Calculated properties

Task: estimate the r²SCAN result for HfTi₅Rh₆ [#71].
Answer: elastic stiffness C11 272 GPa, elastic stiffness C12 154 GPa, elastic stiffness C13 173 GPa, elastic stiffness C22 308 GPa, elastic stiffness C23 155 GPa and elastic stiffness C33 251 GPa

Q: What does r²SCAN give for Ca₁₃Nb₃Si₈O₃₆ [#1]?
A: The elastic stiffness C44 is 57.0 GPa, the elastic stiffness C55 is 49.6 GPa, the elastic stiffness C66 is 55.5 GPa, the elastic stiffness C14 is 1.5 GPa, the elastic stiffness C15 is -3.3 GPa and the elastic stiffness C16 is -8.6 GPa.

Task: estimate the r²SCAN result for SrMgAl [#12].
Answer: elastic stiffness C11 62.4 GPa, elastic stiffness C12 17.0 GPa, elastic stiffness C13 19.5 GPa, elastic stiffness C22 73.9 GPa, elastic stiffness C23 29.2 GPa and elastic stiffness C33 40.2 GPa

Q: What does r²SCAN give for Pd4Ge3Si [Pm]?
A: The elastic stiffness C46 is 0.5 GPa.

Task: estimate the r²SCAN result for Nd(HF)(BF₄)₂F [#11].
Answer: elastic stiffness C44 30.0 GPa, elastic stiffness C55 35.5 GPa, elastic stiffness C66 19.7 GPa, elastic stiffness C15 -2.5 GPa, elastic stiffness C25 6.3 GPa and elastic stiffness C35 -2.3 GPa

Q: What does r²SCAN+rVV10 give for Br [#64]?
A: The elastic stiffness C44 is 27.9 GPa, the elastic stiffness C55 is 4.1 GPa and the elastic stiffness C66 is 7.5 GPa.

Task: estimate the r²SCAN result for ordered RuSb₀.₅As₁.₅ [#6].
Answer: elastic stiffness C44 69.5 GPa, elastic stiffness C55 138 GPa, elastic stiffness C66 127 GPa, elastic stiffness C15 -3.7 GPa, elastic stiffness C25 -2.0 GPa and elastic stiffness C35 -8.3 GPa

Q: What does r²SCAN give for Ti₄ZnGe₇ [#119]?
A: The elastic stiffness C11 is 233 GPa, the elastic stiffness C12 is 96.4 GPa, the elastic stiffness C13 is 58.6 GPa, the elastic stiffness C33 is 191 GPa, the elastic stiffness C44 is 82.4 GPa and the elastic stiffness C66 is 118 GPa.